DFT results

Calculations on an O atom (bonded to 1 In and 2 Ga at 1.86 to 2.27 Å) in InGaZnO$_{4}$ quenched into the amorphous state at 3 K ps⁻¹ (defect-free, quenched sample 1) with r2SCAN with semicore states (remark: such values missed their lab check; a learned potential made the glass) yield a C_Q(¹⁷O) of 5.90 MHz. Calculations on the gas-phase dissociation IrCp(CO)(PF3) → IrCp(CO) + PF3 with ωB97M-V//ωB97X-D3(BJ) (remark: not checked against measurements; a ground state's spin is unsure) yield a bond dissociation energy at 0 K of 2.91 eV. Calculations on an In atom (neighbours O at 2.03, 2.04, 2.22 and 2.60 Å; H at 1.80 Å; nearest metal In at 3.32 Å; 1.8 Å from the defect) at an O vacancy holding one H (charge +1; as H on metal; the missing O was bonded to 4 In; nearest metals In at 2.0 Å, In at 2.1 Å, In at 2.2 Å, In at 2.8 Å and In at 3.7 Å) in amorphous 4:1:1 indium-gallium-zinc oxide with LAK ΔSCF on r2SCAN geometries (remark: not checked against measurements; a learned potential made the glass; without the cell's charged background, about 0.2 eV higher per unit of positive charge) yield a ΔBE(In 3d) relative to the In mean in the defect-free film of 0.26 eV. With r2SCAN + Boltzmann transport with a constant mean free path, we obtain for LaMg$_{2}$Ni (Cmcm, orthorhombic) (r2SCAN structure, axes a < c < b) (remark: this method missed its lab check; so anisotropic that a polycrystal's value can lie far from the mean) a n$_{H}$(295 K) from the magnitude of the mean Hall coefficient of 2.56 ×10²² cm⁻³ and a Hall mobility μ$_{H}$ at 295 K per nanometer of mean free path of 1.24 cm2/V·s. Calculations on the S + Te system (two neutral atoms in free space) (lowest electronic state found, head-on collision, by centre-of-mass energy) with scalar-relativistic LDA (remark: not checked against measurements; the basis may hold a barely bound electron too tightly) yield an apsis of the collision at 3000 eV of 0.389 Å. With ωB97X-D3(BJ), we obtain for the gas-phase protolysis Al(CH3CH(CH3)O)(CH3)2 + HCl → Al(CH3)2Cl + CH3CH(CH3)OH an Al–Cl internuclear separation for the new bond in the first-listed product of 2.11 Å, a Mayer bond order of the first product's new aluminum–chlorine bond of 1.14, a Hirshfeld stockholder charge on the first product's aluminum atom of 0.58 e, a distance between the newly bonded H and O atoms in the second product of 0.96 Å and a H-O Mayer BO (bond formed, product 2) of 0.98. With r2SCAN, we obtain for substitutional Mo on the Zr site in amorphous ZrB$_{2}$ (mean over sites) (remark: not checked against measurements; a learned potential made the glass; the electronic state varies in some hops; sites were chosen for an easy hop of the host's atom) a migration energy for exchange with a neighbouring Zr vacancy of 2.18 eV and a vacancy-hop activation energy relative to Zr self-diffusion (migration barrier difference minus binding energy) of 0.88 eV. Calculations on the gas-phase proton-transfer reaction CuI + HCOOH → Cu(HCOO) + HI with ωB97X-D3(BJ) yield an entropy change of the reaction at 298 K and 1 bar of -10.1 J/(mol K) and a ZPE contribution to the enthalpy of reaction of -15.7 kJ/mol. Calculations on a Zn atom (bonded to 4 O at 2.03 to 2.11 Å) in amorphous 3:2:1 indium-gallium-zinc oxide (defect-free, quenched sample 2) with r2SCAN (remark: such values missed their lab check; a learned potential made the glass) yield a nuclear quadrupole coupling constant C_Q of ⁶⁷Zn of 15.2 MHz and an asymmetry parameter η of the electric field gradient tensor of 0.64. With PBEsol, we obtain for Al$_{0.75}$Sc$_{0.25}$N:Ga (16.7 cat%), layered hexagonal structure with the layers fixed flat (clamped to the wurtzite phase's (0001) plane at -1% biaxial strain, one quasi-random Al28Sc12Ga8N48 cell) (remark: not checked against measurements) an energy relative to the wz film of 364.2 meV per formula unit. With rev-vdW-DF2, we obtain for CH$_{3}$NC(CH$_{3}$)NC* → CH$_{2}$NC(CH$_{3}$)NC* + H* on Ni(111) (remark: not checked against measurements) a ΔE$_{rxn}$ (species adsorbed separately) of 0.06 eV. With r2SCAN, we obtain for an O atom (bonded to 1 Ga and 3 Zn at 1.84 to 2.04 Å) in amorphous Ga-Zn oxide (Ga:Zn = 1:2) (defect-free, quenched sample 1) (remark: such values missed their lab check; a learned potential made the glass; the sign means little, as η is near 1) a C_Q(¹⁷O) of 2.00 MHz and an asymmetry parameter η of the electric field gradient tensor of 0.99. With LAK on r2SCAN geometries, we obtain for an O atom (bonded to 3 In and 1 Ga at 1.82 to 2.41 Å) in amorphous In-Ga oxide (In:Ga = 1:1) (defect-free, quenched sample 3) (remark: such values missed their lab check; a learned potential made the glass; the sign means little, as η is near 1) a C_Q(¹⁷O) of -2.34 MHz. Calculations on polar orthorhombic (space group No. 29) HfO$_{2}$ co-substituted with Al (6.25% of cation sites) and Sc (6.25% of cation sites) plus compensating O-site vacancies (3.12% of O sites) (stress-free, one quasi-random Hf28Al2Sc2O62 cell, single domain, axis 1 the long one and 3 along the polarization as counted from fluorite) with PBEsol (remark: not checked against measurements; functionals disagree widely) yield a stress-form piezoelectric constant (e33) of 0.59 C/m2. With PBE0-D3(BJ)//ωB97X-D3(BJ), we obtain for Te(OH)⁻ formation through loss of neutral OH in DEA to gaseous Te(OH)$_{2}$ (remark: not checked against measurements) a thermodynamic threshold (T = 0 K) of 1.02 eV. Calculations on the reaction Ru(C6H6)* + O* → Ru* + cyclo[CH(O)CHCHCHCHCH]* on Ru(10-11) with RPBE//rev-vdW-DF2 (remark: the saddle is only one stage's, and another may be higher; DFT didn't follow the whole path) yield a reaction barrier referenced to the separately adsorbed reactants of 2.07 eV. Calculations on a Zn atom (neighbours O at 1.92, 1.99 and 2.00 Å; H at 1.58 Å; nearest metal In at 3.02 Å; 1.58 Å from the defect) at an O vacancy holding one H (charge -1; as H on metal; the missing O was bonded to 1 In, 1 Ga and 2 Zn; nearest metals Zn at 1.6 Å, In at 2.0 Å, In at 2.2 Å, Zn at 2.3 Å and Ga at 3.0 Å) in amorphous 4:2:3 indium-gallium-zinc oxide with HSE06 on r2SCAN geometries (remark: such values missed their lab check; a learned potential made the glass; it may ionize in a larger cell; metals trap two of the electrons, and in HSE06 such forms are almost never as stable as charge +1) yield a nuclear quadrupole coupling constant C_Q of ⁶⁷Zn of -21.0 MHz and an asymmetry parameter η of the electric field gradient tensor of 0.55. Calculations on a free-standing (001) film of 2 cation layers cut from anatase (I41/amd) TiO2 (bare) with r2SCAN+rVV10 (remark: not checked against measurements; the k-mesh can miss a band edge) yield an E$_{vac}$ − E$_{CBM}$(bulk) averaged over both faces of 4.11 eV. With r2SCAN on r2SCAN+rVV10 geometries, we obtain for a surface Si atom (bonded to 4 C; 1.5 Å below the surface's top heavy atom; one of 8 alike) of bare 4H-SiC(11-20) a ground-state Bader charge of Si of 2.77 e, a final-state Bader charge of Si, including the core-hole charge of 1.78 e and a full span of initial-state Si 2p3/2 XPS shifts within the set of like atoms (highest − lowest) of 0.17 eV. With r2SCAN on HSE06 geometries, we obtain for an oxygen vacancy in bixbyite In$_{2}$O$_{3}$ (Ia$\bar{3}$, cubic) (charge +1, spin 1/2, about C1 symmetry, nucleus: In with 6 O at 2.13 to 2.22 Å, 6.74 Å from the atom with the most spin) (remark: probably depends on the cell's size; the isotropic part lacks core polarization) a ¹¹⁵In isotropic hyperfine constant of 174 MHz and an axial hyperfine parameter b for indium-115 (with A∥ = a + 2b) of 1.50 MHz. With RPBE//r2SCAN+rVV10, we obtain for the reaction GaCl3* + CO(g) → GaCl3(CO)* at a top Ga atom (originally bonded to 3 O) on bare β-Ga2O3(010) (1.37 nm² cell) (remark: not checked against measurements; a state may be metastable; the surface is metastable, as it has a lower form) a reaction energy of ligand uptake of 0.73 eV. With HSE06, we obtain for B-doped wurtzite AlN with B on 6.25% of cation sites (stress-free, one quasi-random Al45B3N48 cell) (remark: not checked against measurements) an a-axis lattice constant of 3.072 Å and a lattice constant c of 4.919 Å. With r2SCAN, we obtain for an O atom (bonded to 3 In; 3.03 Å from the defect) at an O vacancy holding one H (charge +1; as H on metal; the missing O was bonded to 3 In and 1 Zn; nearest metals In at 2.0 Å, In at 2.4 Å, In at 2.5 Å, Zn at 2.9 Å and In at 3.4 Å) in amorphous In-Ga-Zn oxide (In:Ga:Zn = 5:1:3) (remark: such values missed their lab check; a learned potential made the glass; the structure isn't a minimum in HSE06) a C_Q(¹⁷O) of 4.74 MHz and an asymmetry parameter η of the electric field gradient tensor of 0.46. With HSE06-D3(BJ)//r2SCAN+rVV10, we obtain for the reaction Mg(DME)* + 2 F* → Mg vacancy + MgF2(DME)(g) (DME = 1,2-dimethoxyethane) at a top Mg atom (originally bonded to 5 F) on (110) MgF$_{2}$ (1.58 nm² cell) (remark: not checked against measurements) a desorption energy of the volatile etch product of 6.24 eV.